DFT results

## alpha-Al$_{2}$O$_{3}$, interstitial ruthenium atom ($\mathrm{Ru_{i}}$), charge -1, spin 1/2, about C1 symmetry, nucleus: Ru with 4 O at 2.01 to 2.52 Å and 3 Al at 2.19 to 2.28 Å, part of the defect and with the most spin
r2SCAN on HSE06 geometries results
remark: transition-metal guests' couplings missed their lab check; this charge is never the stable one; the orbital term is left out, and may be large
¹⁰¹Ru isotropic hyperfine constant: -82.5 MHz
¹⁰¹Ru uniaxial hyperfine parameter (A∥ − A$_{iso}$)/2: 22.3 MHz